Mn substituting for Sc at the Σ5 (210)[001] symmetric tilt grain boundary in L12 Al3Sc (one solute atom per 1.12 nm²) was studied in DFT-r2SCAN (remark: not checked against measurements), where its E_seg,min (from a substitutional site in bulk Al3Sc, negative if bound) equals -0.33 eV. Cl occupying Al sites at the coincidence-lattice interface of Al3Sc(111) against N-terminated TaN(0001) (WC structure) (area per solute 0.87 nm², supercell with 1:4 surface cells, rotation angle 0°, in-plane strains in TaN of -1.6% and -1.6%) was studied in DFT-PBEsol (remark: not checked against measurements; an idealized interface, with no sites tried inside the TaN), where its E_seg,min (from a substitutional site in bulk Al3Sc, negative if bound) equals -0.79 eV. Within DFT-r2SCAN, substitutional Cl on Al sites at the Al3Sc(111)/O-terminated α-quartz SiO2(0001) coincidence interface (solute on an Al site 0.5 Å from the interface, one per 0.87 nm², 3:4 cell match, 30° rotation, SiO2 strain 1.7% and 1.7%) (remark: not checked against measurements; an idealized interface, with no sites tried inside the SiO2; the partner has distorted; a lower structure may exist; the solute relaxes over 1 Å off that site) is found to have a ΔE_seg from a substitutional site in bulk Al3Sc (negative = attractive) of -3.56 eV. Within DFT-r2SCAN, Cl replacing Al at the coincidence heterointerface of Al3Sc(111) and the Ti-terminated (111) face of TiN (areal solute density 1/0.87 nm⁻², commensurate 1:4 surface cells, θ = 0°, ε(TiN) = -3.4%, -3.4%) (remark: not checked against measurements; an idealized interface, with no sites tried inside the TiN) is found to have an E_seg,min (from a substitutional site in bulk Al3Sc, negative if bound) of -0.53 eV.